Simulation summary

crystal, space group, system, functional, result, observed
SrZrO2S, P4mm, -, r2SCAN, electron band mass 0.52 mₑ, -
AlB2-type HfB2, -, +1.5% [11-20] uniaxial strain, MN12-SX, theoretical energy gap 0.0 eV, "unstrained HfB2 (P6/mmm): band gap 0 eV (a metal, no gap)"